Calculated properties

r2SCAN+U run on MgMn2GaO6 [P1, #1] finished: DOS at E_F = 0.018 per eV per atom
r2SCAN run on Zr3V2Ga6 [Pmmn, #59] finished: DOS at E_F = 0.40 per eV per atom
r2SCAN run on Ca2IrGe3 [Fmmm, #69] finished: DOS at E_F = 0.54 per eV per atom
r2SCAN run on Zr8CoNi2 [I4/mmm] finished: DOS at E_F = 0.86 per eV per atom
r2SCAN run on Pd14AuZn [Amm2, #38] finished: DOS at E_F = 1.08 per eV per atom
r2SCAN run on NiAl6Si2 [P-62m, #189] finished: DOS at E_F = 0.33 per eV per atom
r2SCAN run on ErPtSn [P-62m] finished: DOS at E_F = 0.29 per eV per atom
r2SCAN run on β-brass (CuZn) [Pm-3m] finished: DOS at E_F = 0.23 per eV per atom
r2SCAN run on Y6NiCu2 [Immm, #71] finished: DOS at E_F = 0.87 per eV per atom
r2SCAN run on LiSc2Ir [Fm-3m, #225] finished: DOS at E_F = 0.59 per eV per atom
r2SCAN run on Ti3Si4 [Cmcm, #63] finished: DOS at E_F = 0.48 per eV per atom
r2SCAN run on CaPt5P [P4/mmm, #123] finished: DOS at E_F = 0.33 per eV per atom
r2SCAN run on Hf2Al [I4/mcm] finished: DOS at E_F = 0.87 per eV per atom
r2SCAN run on NiZn3 [I4/mmm, #139] finished: DOS at E_F = 0.34 per eV per atom
r2SCAN run on Co4GaS8 [F-43m, #216] finished: DOS at E_F = 0.77 per eV per atom
r2SCAN run on SrPd6As4 [P-6m2] finished: DOS at E_F = 0.53 per eV per atom
r2SCAN run on Ca3Pd4Si2 [C2/m, #12] finished: DOS at E_F = 0.38 per eV per atom
r2SCAN run on Mn2Ir5SnB2 [P4/mbm] finished: DOS at E_F = 0.17 per eV per atom
r2SCAN run on Nb2MoMn [Pmma, #51] finished: DOS at E_F = 0.58 per eV per atom
r2SCAN run on SrZn2Al2 [I4/mmm] finished: DOS at E_F = 0.34 per eV per atom
r2SCAN run on Zr2PtBe2 [P4/mbm, #127] finished: DOS at E_F = 0.61 per eV per atom
r2SCAN run on HfRhAl [Pnma, #62] finished: DOS at E_F = 0.47 per eV per atom
r2SCAN run on NiAsTe [P21/c] finished: DOS at E_F = 0.57 per eV per atom
r2SCAN run on Pt5CuSi [P4/mmm, #123] finished: DOS at E_F = 0.73 per eV per atom